HfTiV2O8 (Pm)
functional: PW91
remark: doubtful: it includes the strain energy of another functional's geometry
energy relative to the composition-weighted average of TiVO4 and HfVO4 in their Pmc21 forms: -1.998 meV atom⁻¹